First-principles data

1. Co₃Al₂Si₃O₁₂ garnet: r2SCAN+D3 (remark: D3 may have made this false) local spin moment on Co 2.63 μB